Simulation summary

With DFT-r2SCAN, we obtain for neutral Al_i in trigonal Al4As3Sb (No. 156) (64-atom supercell, referenced to the pure elements) an energy of formation of 3.08 eV. With TM, we obtain for neutral H_i in orthorhombic Nb2Ta (No. 65) (in the tantalum-rich limit, using a cell of 24 atoms) (remark: doubtful: it includes the strain energy of another functional's geometry) an energy of formation of -0.52 eV. Calculations on neutral Va_As in orthorhombic AsBGaSb (No. 25) (32-atom supercell, referenced to the pure elements) with GAM (remark: doubtful: it includes the strain energy of another functional's geometry) yield an energy of formation of -0.11 eV. Calculations on neutral As_P (site 1 of 2) in monoclinic AsGa3P2 (No. 9) (36-atom supercell, referenced to the pure elements) with DFT-r2SCAN yield an energy of formation of 0.16 eV. With DFT-PBEsol, we obtain for a neutral Ag interstitial in KAgCl3 (C2/c) (30-atom cell, from the pure elements) (remark: doubtful) an energy of formation of 0.01 eV. With DFT-PBEsol, we obtain for neutral B_i in rhombohedral Ga3GePd4 (No. 146) (32-atom supercell, referenced to the pure elements) an energy of formation of 2.82 eV. Calculations on neutral Va_Ga (site 2 of 2) in tetragonal Ga3In5Te8 (No. 139) (32-atom supercell, referenced to the pure elements) with DFT-HSE06 (remark: doubtful: it includes the strain energy of another functional's geometry) yield an energy of formation of 0.05 eV. With SOGGA, we obtain for neutral Va_Ba (site 1 of 2) in trigonal Ba3FeO9Sn2 (No. 164) (30-atom supercell, referenced to the pure elements) (remark: doubtful: it includes the strain energy of another functional's geometry) an energy of formation of 8.51 eV. With DFT-PBEsol, we obtain for neutral Va_Sb (site 2 of 2) in rhombohedral Al3As2InSb2 (No. 160) (32-atom supercell, referenced to the pure elements) an energy of formation of 3.25 eV. With DFT-r2SCAN, we obtain for neutral Va_In (next to 4 As) in monoclinic As4In5Sb (No. 8) (30-atom supercell, referenced to the pure elements) (remark: doubtful) an energy of formation of 3.75 eV. Calculations on neutral Te_In in rhombohedral Bi2InTe4 (No. 166) (28-atom supercell, referenced to the pure elements) with MACE-MPA-0 (machine-learned potential) (remark: doubtful: it includes the strain energy of another functional's geometry) yield an energy of formation of 1.29 eV. With DFT-PBEsol, we obtain for neutral Va_Li (site 3 of 3) in monoclinic Li2S3U (No. 12) (36-atom supercell, referenced to the pure elements) an energy of formation of 2.02 eV. Calculations on neutral Mn_Al in tetragonal Al2CMn2Y (No. 123) (24-atom supercell, referenced to the pure elements) with PET-OMat-S (machine-learned potential) yield an energy of formation of 1.32 eV. Calculations on neutral Va_O in tetragonal Cl5Fr2MoO (No. 107) (36-atom supercell, referenced to the pure elements) with SOGGA (remark: doubtful: it includes the strain energy of another functional's geometry) yield an energy of formation of 3.67 eV. Calculations on neutral Va_Ga in orthorhombic GaNV3 (No. 63) (30-atom supercell, referenced to the pure elements) with PET-OMAD-S (machine-learned potential) yield an energy of formation of 2.61 eV. Calculations on a neutral In vacancy (site 1 of 3) in In5GaSb6 (P2) (24-atom cell, from the pure elements) with r2SCAN+D3(BJ) (remark: doubtful: it includes the strain energy of another functional's geometry) yield an energy of formation of 2.89 eV.